First-principles data

compound; system; functional; remark; kinetic energy of the Cu along the normal (at 13.79 fs) [eV]; kinetic energy of the Cu along the normal (at 25.24 fs) [eV]; kinetic energy of the Cu along the normal (at 39.91 fs) [eV]; kinetic energy of the Cu along the normal (at 55.65 fs) [eV]; kinetic energy of the Cu along the normal (at 70.11 fs) [eV]; kinetic energy of the Cu along the normal (at 89.39 fs) [eV]
clean Cu(111) surface after addition of 9.1 F/nm²; recoil ejection of Cu from the surface, outward kick perpendicular to the surface on the Cu atom (9 Cu-Cu plus 2 Cu-F surface bonds, 1.33 Å below the top atom), 0.66 nm² supercell at 0 K, one trajectory after 5.908 eV recoil; r2SCAN molecular dynamics; may be off, as the trajectory didn't conserve energy well; 5.37; 4.56; 3.98; 3.36; 2.78; 2.08